Computed values

We ran r²SCAN on Al7 F30 K1 Si2 in C2/c and found that its mean surface energy of the equilibrium morphology is 0.57 J m⁻², its Wulff area ratio A_{hkl}/A_total for the dominant form is 57 %, its Wulff shape flatness is 2.48, its elongation of the crystal's equilibrium form is 1.15, its sphericity of the Wulff shape is 0.72 and its 5 nm particle formation energy is -3.642 eV per atom. When O33 Ta28 in P4/mmm is calculated with r²SCAN, the mean surface energy of the equilibrium morphology is 0.60 J m⁻², the Wulff area ratio A_{hkl}/A_total for the dominant form is 76 %, the Wulff shape flatness is 5.92, the elongation of the crystal's equilibrium form is 1, the sphericity of the Wulff shape is 0.56 and the 5 nm particle formation energy is -2.160 eV per atom.